Computed values

LiMgPdSn-type AlCoFeTi
functional: HSE06 hybrid DFT
calculated smallest direct gap: 1.45 eV

CaTlCl3 (Pnma)
functional: HSE06 hybrid DFT
calculated smallest direct gap: 5.42 eV

VTl3Se4 (I-43m)
functional: HSE06 hybrid DFT
calculated smallest direct gap: 2.30 eV

CuI3 (P2/c)
functional: HSE06 hybrid DFT
calculated smallest direct gap: 1.12 eV